* LiAg7Cd4Ge4S16 (P1): r2SCANh atomic volume 23 Å³ per atom
* (110)-oriented ordered Mg0.25Cd0.25Zn0.5S surface (I-42m): HSE06, as a correction to r2SCAN+rVV10 (remark: from the mean of two faces 0.5 eV apart) HSE06-calculated ionization energy (IE) 6.86 eV, HSE06 electron affinity 3.60 eV
* YFeAl4 (P21/m): r²SCAN atomic volume 17 Å³ per atom
* Ba6Zn2Ga (I4/mmm): r2SCAN+rVV10 modulus of rigidity 10 GPa, modulus of elasticity in tension 24 GPa
* Na3GdI3Br3 (R3): r2SCAN+rVV10 modulus of rigidity 9 GPa, modulus of elasticity in tension 21 GPa
* α-NaVO3 (C2/c): the RPA on formation and cohesion (on r2SCAN's orbitals) formation energy in the random phase approximation -2.37 eV atom⁻¹; vs measured: formation enthalpy -1145.8 kJ/mol, or -2.3751 eV/atom (298 K)
* Hf5ZrN4 (C2/m), (401) surface: r2SCAN+rVV10 vacuum work function 3.6 eV
* TaGe (P2_13): r²SCAN ρλ 16.8 10⁻¹⁶ Ω m², best-axis resistivity scaling figure of merit ρ_0 × λ 16.8 10⁻¹⁶ Ω m², resistivity–mean free path product along the least favorable axis 16.8 10⁻¹⁶ Ω m², current spin polarisation (positive for majority spin) 0.00 %
* SrCaCdP2 (Cmc2_1): HSE calculated band gap E_g 1.8 eV
* (01-18)-oriented BiInO2 surface (R-3m): r2SCAN+rVV10 surface energy 1.0 J m⁻²
* Mg2ZnS3 (Cc): DD-r2SCANH with spin-orbit coupling calculated band gap E_g 5.0 eV
* Sc3Ge2 (P4/mbm), interstitial carbon atom: r²SCAN binding energy for single-C insertion 0.92 eV, excess volume of the cell with one added C atom over the pristine cell 4.5 Å³, change in total magnetic moment of the cell on adding one C atom 0.43 μ_B
* Y4SiSe3 (I4/mmm): r²SCAN enthalpy of formation -1.8 eV atom⁻¹
* (10-11)-oriented Rb4MgCl6 surface (R-3c): r2SCAN+rVV10 surface energy 0.3 J m⁻²
* Hg11Cd12CoO24 (C2/m): r²SCAN atomic volume 16 Å³ per atom
* NiAs-type TiAs (P63/mmc), (20-21) surface: r2SCAN+rVV10 vacuum work function 3.9 eV
* TiSb2 (I4/mcm): r²SCAN net magnetic moment μ 0.0 μ_B/atom
* Cs2Cu3NiF10 (P-1): r2SCAN+U atomic volume 15 Å³ per atom
* LaAuGe (P6_3mc): r2SCAN+rVV10 elongation of the Wulff polyhedron 1, flatness of the equilibrium crystal shape 1.157, mean surface energy of the equilibrium morphology 1.26 J m⁻², E_f of a 5 nm nanoparticle -0.737 eV atom⁻¹, sphericity of the Wulff shape 0.94
* (10-10)-oriented Ca3Ga3Ge2TaO14 surface (P321): r²SCAN E_vac − E_VBM 6.9 eV
* ZnAl2Se2S2 (C2): r²SCAN modulus of rigidity 29 GPa, modulus of elasticity in tension 73 GPa
* SrPd4Pb2 (I4/mcm): r²SCAN atomic volume 21 Å³ per atom
* α-Gd2Mo3O12: r2SCAN+U+rVV10, Reuss's bound at 300 K B_Reuss at room temperature at the r2SCAN+U level 76.1 GPa
* RbLuSe2 (R-3m), (10-14) surface: r²SCAN E_vac − E_VBM 4.7 eV
* V3C (P6_322): r²SCAN mean surface energy of the equilibrium morphology 2.88 J m⁻², percentage of total facet area from the dominant form in the equilibrium morphology 36 %, flatness of the equilibrium crystal shape 1, elongation of the Wulff polyhedron 1.04, sphericity of the Wulff shape 0.97, E_f of a 5 nm nanoparticle -0.059 eV atom⁻¹
* AgZn2AlTe4 (I-42m), neutral vacant tellurium site, Te-rich: r2SCAN+rVV10 formation energy E_f 2.9 eV
* Mg2Zr (I4/mmm), (001) surface: r²SCAN vacuum work function 3.0 eV
* (0001)-oriented Hf2CSe surface (P6_3/mmc): r²SCAN vacuum work function 5.1 eV
* wurtzite-derived Mg2SbN3: r²SCAN r2SCAN electronic dielectric constant 4.99
* AgCTeO3F3 (R-3): r2SCAN+rVV10 enthalpy of formation -1.0 eV atom⁻¹
* La3Mg3Ru2 (P4/mmm): r²SCAN mass density 5.74 g/cm3, energy relative to competing phases 119 meV atom⁻¹, cohesive energy of the solid 3.81 eV atom⁻¹, density of states at the Fermi level 0.48 per eV per atom
* chalcopyrite AgInS2: HSE enthalpy of formation -0.6 eV atom⁻¹